DFT results

1. h-boron nitride, defect pair of a Be-for-B substitution and a C-for-N substitution (Be_B–C_N), at the measured lattice, charge 0, spin 1, about C2v symmetry, nucleus: B with 3 N at 1.44 to 1.45 Å, 3.74 Å from the atom with the most spin, mean of 2 alike: hybrid DFT (HSE06) (remark: the ground state is unsure) ¹¹B nuclear quadrupole coupling eQV_zz/h 3.70 MHz, quadrupolar asymmetry parameter η_Q 0.07, spin density integrated over the atom's Voronoi cell 0.008 electrons, s contribution to the site's PAW-sphere spin magnetisation 0.002 electrons, PAW-sphere p spin population of the atom 0.005 electrons